Calculated properties

Task: estimate the r2SCAN result for an O atom (bonded to 1 In, 1 Ga and 1 Zn at 1.81 to 2.13 Å) in amorphous InGaZnO4 of low density (5.24 g/cm³) (defect-free, quenched sample 2) (remark: such values missed their lab check; a learned potential made the glass).
Answer: C_Q (e²qQ/h) of ¹⁷O 6.07 MHz and asymmetry parameter η of the electric field gradient tensor 0.04